DFT results

| Crystal | Space group | Functional | Result |
|---|---|---|---|
| CoCrIrW | Pmmm | DFT (r2SCAN) | Vzz(W) 4.89 ×10²¹ V/m²; asymmetry parameter of the electric field gradient at W 0.27; asymmetry parameter of the electric field gradient at Cr 0.27 |
| FeIr2Ta | P4/mmm | DFT (r2SCAN) | Vzz(Ir) 14.1 ×10²¹ V/m²; asymmetry parameter of the electric field gradient at Ir 0.29; absolute value of eQV_zz/h at the iridium nucleus 278 MHz; frequency of the uppermost Ir NQR line 141 MHz |
| AuCa3Pt | P2_1/c | DFT (r2SCAN) | Vzz(Pt) -15.1 ×10²¹ V/m²; asymmetry parameter of the electric field gradient at Pt 0.70; Vzz(Au) -10.3 ×10²¹ V/m²; asymmetry parameter of the electric field gradient at Au 0.29; absolute value of eQV_zz/h at the gold nucleus 136 MHz; frequency of the uppermost Au NQR line 69.1 MHz |
| niobium(IV) oxide | P2_1/c | DFT (r2SCAN) | Vzz(Nb) 2.54 ×10²¹ V/m²; asymmetry parameter of the electric field gradient at Nb 0.90; absolute value of eQV_zz/h at the niobium nucleus 19.7 MHz; frequency of the uppermost Nb NQR line 3.05 MHz |
| HfIr2Sc2 | P-3m1 | DFT (r2SCAN) | Vzz(Hf) 24.5 ×10²¹ V/m² |
| Zr3CoIr | C2/m | DFT (r2SCAN) | Vzz(Ir) 19.5 ×10²¹ V/m²; asymmetry parameter of the electric field gradient at Ir 0.33 |
| Al3Mg3PtSi2 | P-62m | DFT (r2SCAN) | Vzz(Pt) 10.7 ×10²¹ V/m²; asymmetry parameter of the electric field gradient at Pt 0.00 |
| In2IrSn | Cmcm | DFT (r2SCAN) | Vzz(Ir) 7.30 ×10²¹ V/m²; asymmetry parameter of the electric field gradient at Ir 0.81; absolute value of eQV_zz/h at the iridium nucleus 144 MHz; frequency of the uppermost Ir NQR line 79.5 MHz |
| AuRu2Y5 | I4/mcm | DFT (r2SCAN) | Vzz(Au) -6.51 ×10²¹ V/m²; asymmetry parameter of the electric field gradient at Au 0.00 |
| AuInSr2 | P4/mmm | DFT (r2SCAN) | Vzz(Au) -4.11 ×10²¹ V/m²; asymmetry parameter of the electric field gradient at Au 0.00 |
| AgBa4O | Cmcm | DFT (r2SCAN) | Vzz(Ag) 6.58 ×10²¹ V/m²; asymmetry parameter of the electric field gradient at Ag 0.77; Vzz(O) 0.38 ×10²¹ V/m²; asymmetry parameter of the electric field gradient at O 0.00; absolute value of eQV_zz/h at the oxygen nucleus 0.233 MHz; frequency of the uppermost O NQR line 0.070 MHz |
| AuCu2Pt3 | Fddd | DFT (r2SCAN) | Vzz(Au) 7.83 ×10²¹ V/m²; asymmetry parameter of the electric field gradient at Au 0.93 |